{"compound": "SrZrO3", "space_group": "Pnma", "system": "(100) surface, 5.9 Å film", "method": "GGA-PBE", "γ_surf [J/m²]": 0.97}
{"compound": "CuInTe2 (copper indium ditelluride)", "space_group": "P3m1, trigonal", "method": "GGA-PBE", "lowest optical phonon frequency at Γ (imaginary shown as negative) [cm⁻¹]": 26.20}
{"compound": "YScN2", "space_group": "P4/mmm", "system": "(110) surface, 7.0 Å film", "method": "r²SCAN", "IP [eV]": 3.23}
{"compound": "Hg3Li4Mg", "space_group": "Im-3m, cubic", "method": "GGA-PBE", "density ρ [g/cm³]": 7.347, "nearest-neighbor distance averaged over all atoms [angstrom]": 2.884, "a-axis lattice constant [angstrom]": 6.661, "average distance between Hg and its 8 nearest neighbours [angstrom]": 2.884, "average distance between Mg and its 8 nearest neighbours [angstrom]": 2.884}